Computed values

We ran r2SCAN ΔSCF on r2SCAN+rVV10 geometries on a Br atom (in Br3Si; bonded to Si; one of 2 alike) of reacted SiBr4 (split into Br3Si (on O and Zr) and Br (on Zr)) on bare monoclinic ZrO2(-111) (coverage 0.75 per nm²) (remark: not checked against measurements; other products may be lower) and found that its core-level Br 3d5/2 binding-energy shift (relative to Br bonded to Si in gaseous SiBr4) is -0.79 eV, its initial-state part of the Br 3d5/2 shift (relative to Br bonded to Si in gaseous SiBr4) is 0.11 eV and its final-state (screening) part of the Br 3d5/2 shift (relative to Br bonded to Si in gaseous SiBr4) is -0.90 eV.
When a Br atom (bonded to 3 Y of the surface) of reacted HBr (split into Br (on Y) and H (on O)) on clean Y2O3(111) (bixbyite, space group Ia-3) (at a coverage of 0.52/nm²) is calculated with r2SCAN ΔSCF on r2SCAN+rVV10 geometries (remark: not checked against measurements; other products may be lower), the core-level Br 3d5/2 binding-energy shift (relative to Br bonded to H in gaseous HBr) is -3.62 eV, the initial-state part of the Br 3d5/2 shift (relative to Br bonded to H in gaseous HBr) is -1.45 eV and the final-state (screening) part of the Br 3d5/2 shift (relative to Br bonded to H in gaseous HBr) is -2.17 eV.
We ran HSE06 ΔSCF on r2SCAN+rVV10 geometries on a Br atom (in AlBr; bonded to Al) of the adsorbed product of the step O-H* + O-AlBr2* → (O)2AlBr* + HBr (earlier: AlBr3 monomer binds at O-H and loses Br as HBr) on hydroxylated alpha-phase Al2O3 (0001) with 15.3 × 10¹⁴ bridging OH groups per cm² (at a coverage of 0.73/nm²) (remark: not checked against measurements; the product may have lower forms) and found that its core-level Br 3d5/2 binding-energy shift (relative to Br bonded to Al in gaseous AlBr3) is -3.21 eV.
We ran RPBE ΔSCF on r2SCAN+rVV10 geometries on a Br atom (in BrH2Si; bonded to Si, and to Cu of the surface) of reacted SiH2Br2 (split into BrH2Si (on Cu) and Br (on Cu)) on clean Cu(111) (at a coverage of 1.14/nm²) (remark: not checked against measurements; other products may be lower) and found that its core-level Br 3d5/2 binding-energy shift (relative to Br bonded to Si in gaseous SiH2Br2, after adding the adsorbate-free surface's work function) is -2.64 eV.